Task: estimate the r2SCAN+D4 result for the (311) surface of Au (Fm-3m) (8.6 Å film) (remark: doubtful: it includes the strain energy of another functional's geometry).
Answer: surface energy γ 1.3 J/m²
Experiment gives Au (fcc, Fm-3m) a mean surface energy of 1.4 J/m² (solid surface tension).

Q: What does PBE give for the (010) surface of WMoSi4 (Cmmm) (7.8 Å film) (remark: doubtful: it includes the strain energy of another functional's geometry)?
A: The surface energy γ is 2.4 J/m².

Task: estimate the PET-MAD-S 1.6 (machine-learned potential) result for the (11-20) surface of SrCdF4 (R-3m) (5.9 Å film).
Answer: surface energy γ 0.6 J/m²

Task: estimate the r²SCAN result for the (101) face of Pb2Rh (I4/mcm) (t_film = 8.8 Å).
Answer: surface energy γ 0.6 J/m²